crystal; case; method; remark; binding energy E_b of the nitrogen 1s level with respect to the vacuum level of the surface without adsorbates (calibrated to one measured line) [eV]; N 1s relative binding energy (substrate line set to zero) [eV]
clean GaN(10-10) slab; "surface N atom (bonded to 4 Ga; 0.1 Å below the adsorbate-free surface's top heavy atom) beside reacted NF3 (split into N2 (with N from the slab, on Ga) and 3 × F (on Ga)), coverage 1.01 per nm²"; PBEsol ΔSCF on r²SCAN+rVV10 geometries; "its lab check passed, but had no case like this; other products may be lower"; 401.76; -0.32